conversion of star-type C4* to CCC* by loss of C* on the (111) face of Rh, star-C4: three bare carbon atoms around a fourth | rev-vdW-DF2 (remark: this method missed its lab check) | barrier height from the adsorbed reactant to the transition state: 0.65 eV
reaction Al(MeCp)(CH3)2* → Al(MeCp)(CH3)* + CH3* on Al/Sc-terminated Al3Sc(111) | r2SCAN+rVV10//rev-vdW-DF2 (remark: the same calculation in rev-vdW-DF2 missed its lab check) | barrier height from the adsorbed reactant to the transition state: 0.46 eV | E$_{TS}$ relative to the gas-phase reactant: -1.07 eV